DFT results

1. Ca₂ZnSn intermetallic (Amm2): r²SCAN 3d-projected local density of states at the Fermi level per eV per calcium atom 0.39, 3d-projected local density of states at the Fermi level per eV per zinc atom 0.006, 5s-projected local density of states at the Fermi level per eV per tin atom 0.008, 5p-projected local density of states at the Fermi level per eV per tin atom 0.57
2. Ta2BSb (P63/mmc): r²SCAN lightness in the CIE L*a*b* color space 75, CIELAB a* 5, b* (CIELAB color) 5, CIELAB chroma C* 7